{"compound": "GeO8Ti3", "space_group": "P-4m2", "system": "element: O, temperature: 1200, vacancies: 2", "method": "PET-MAD corrected by r2SCAN+U, by classical dynamics", "log₁₀ of the oxygen self-diffusion coefficient (or its upper limit) from molecular dynamics with a DFT-corrected interatomic potential at 1200 K with 2% of O sites vacant [cm²/s]": -7.52, "log₁₀ σ_O (ionic, 1200 K, 2% of O sites vacant, value or upper limit) [log₁₀ of S/cm]": -1.57, "E_a for O diffusion (2% O-site vacancies, DFT-corrected MLIP-MD) [eV]": 0.66}
{"compound": "Al2Be15P32Si15 (111) surface", "space_group": "P-4", "method": "r2SCAN", "remark": "may be polar", "γ_surf [J/m^2]": 1.5}
{"compound": "Cs2Zn2ZrSe4S", "space_group": "C2/m", "method": "r2SCAN", "formation energy per atom [eV per atom]": -1.3}
{"compound": "Al2LaO6Sm (210) surface", "space_group": "Pmn2_1", "method": "r2SCAN", "γ_surf [J/m^2]": 1.6}
{"compound": "Ag2HgSe4Si", "space_group": "Pmn2_1", "method": "r2SCAN+rVV10", "formation energy per atom [eV per atom]": -0.3}
{"compound": "Cd9GeIn14S32 (001) surface", "space_group": "C2/m", "method": "r2SCAN", "remark": "may be polar", "γ_surf [J/m^2]": 0.6}
{"compound": "CuIn11O48W12", "space_group": "Fmmm", "method": "r2SCAN+U", "computed energy gap [eV]": 0.1}
{"compound": "monoclinic perovskite BiO3Sc", "system": "neutral V_Bi center, Bi-rich", "method": "r2SCAN", "defect formation energy [eV]": 6.0}
{"compound": "Bi2O5Si", "space_group": "Cmc2_1", "method": "HSE06", "computed energy gap [eV]": 4.0}
{"compound": "Li3NaO4Rb4", "space_group": "P-42m", "method": "r2SCAN", "density [g/cc]": 3.86, "energy above the lowest-energy combination of other phases [meV per atom]": 51, "cohesive energy E_c [eV per atom]": 3.07}
{"compound": "O5Sr3Zr (210) surface", "space_group": "P4/mbm", "method": "r2SCAN+rVV10", "γ_surf [J/m^2]": 1.1}
{"compound": "Ag2Ga2SeTe3", "space_group": "C2", "method": "a search for surface states (r2SCAN+rVV10)", "remark": "may differ on a face or cut of like energy", "computed band gap narrowing due to unoccupied surface states [eV]": 0.00, "computed extent of occupied surface states into the band gap [eV]": 0.00, "computed portion of the bandgap spanned by surface states [eV]": 0.00}